Computed values

According to HSE06 with spin-orbit coupling, on the junction's k-mesh, SbSeS₅ (space group #1) has a calculated SOC-included band gap of the junction's host crystal of 2.35 eV. At the HSE06 with spin-orbit coupling, on the junction's k-mesh level, GeSiSe₃ (space group #12) shows a calculated SOC-included band gap of the junction's host crystal of 1.54 eV.